{"compound": "InP (indium phosphide)", "space_group": "P4/nmm", "method": "r2SCAN+D3(BJ)", "wavenumber of the lowest-lying optical phonon at the Brillouin zone centre (negative if imaginary) [cm⁻¹]": 73.21}
{"compound": "IrAgCu3", "space_group": "Cm", "system": "+3.6% biaxial strain in the (001) plane", "method": "r²SCAN", "wavenumber of the lowest-lying optical phonon at the Brillouin zone centre (negative if imaginary) [cm⁻¹]": 53.12}
{"compound": "Ag7Sn", "space_group": "Fm-3m", "method": "N12", "wavenumber of the lowest-lying optical phonon at the Brillouin zone centre (negative if imaginary) [cm⁻¹]": 71.81}
{"compound": "InGaNSb", "space_group": "Pmn21", "method": "PET-OMat-S (machine-learned potential)", "remark": "doubtful: it relaxed to a cell whose proportions differ from the given one's by over 8%", "wavenumber of the lowest-lying optical phonon at the Brillouin zone centre (negative if imaginary) [cm⁻¹]": 33.72}